First-principles data

one Mo atom on free-standing monolayer 1T-ZrS2 with two S vacancies, one in each face and as close as they can be, at the transition state for passing through; r2SCAN+rVV10 (remark: the spin state depends on the k-mesh); Hirshfeld moment of Mo: 1.52 μB; net spin moment: 0 μB
one molybdenum atom on a free-standing graphene sheet with a 21.8° tilt boundary of 5- and 7-membered carbon rings, where it lands; r2SCAN+rVV10 (remark: the spin state depends on the k-mesh); Hirshfeld moment of Mo: 4.69 μB; net spin moment: 5.01 μB